Calculated properties

compound & case & method & remark & result \\
\hline
C at the Σ13 symmetric tilt grain boundary of fcc Cu with boundary plane (510) and tilt axis [001] & most stable interstitial site, solute coverage of 1 atom per 0.98 nm² & r²SCAN & this method missed its lab check & solute binding energy relative to an interstitial site in bulk Cu, negative if bound -1.01 eV \\
C at the coincidence interface of Cu(111) with Ti(0001) & one solute atom per 0.66 nm², matched at 4:3 surface cells, rotated by 30°, Ti strained by -0.6% and -0.6% & GGA-PBEsol & not checked against measurements; an idealized interface, with no sites tried inside the Ti; a lower, rearranged form isn't counted & solute binding energy at the most stable site relative to an interstitial site in bulk Cu, negative if bound -2.17 eV \\
C at the coincidence interface of Cu(111) with N-terminated wurtzite AlN(000-1) & one solute atom per 0.72 nm², matched at 13:9 surface cells, rotated by 13.9°, AlN strained by -2.2% and -2.2% & GGA-PBEsol & not checked against measurements; an idealized interface, with no sites tried inside the AlN & solute binding energy at the most stable site relative to an interstitial site in bulk Cu, negative if bound -0.57 eV \\